Simulation summary

r2SCAN gives a neutral La vacancy in La2Ag3Cu2 (C2/m) (28-atom cell, from the pure elements) a ΔE_f of 2.38 eV.
r2SCAN predicts that PtPd6Cu (P4/mmm, #123) has a mean density of states in a window of roughly ±0.4 eV centred on E_F of 1.414 states/eV per atom.
MACE-MPA-0 (machine-learned potential) gives Ni substituting for Pt in LaPtAuGa2 (Cmme) (1 in 6) a substitutional energy of 1.08 eV.
SCAN+rVV10 gives neutral antisite rubidium on the silver sublattice in Cs3RbAg2P2 (Pm, #6) (32-atom supercell, referenced to the pure elements) (remark: doubtful: it includes the strain energy of another functional's geometry) a ΔE_f of 1.40 eV.
r2SCAN predicts that the (11-20) face of ZnMoF6 (R-3, #148) (13.0 Å thin film) has an EA of 6.14 eV.
r2SCAN gives ZrTi4Mn (C2/m) a cell parameter a of 9.632 Å, a b-axis lattice constant of 4.482 Å, a lattice parameter c of 5.538 Å and a β (conventional cell) of 122.4 deg.
SCAN+rVV10 predicts that zircon GdVO4 has a maximum site-projected spin moment of 6.826 μ_B.
PBEsol gives iron incorporated on the gallium sublattice (next to 4 N) in Ga2AlN2P (P3m1, #156) (1 out of 8) a cell parameter a of 3.331 Å, a lattice parameter c of 8.508 Å, an average distance from the dopant site to its 4 nearest neighbors of 2.034 Å and a per-atom volume change ΔV/V_0 of -0.862 %.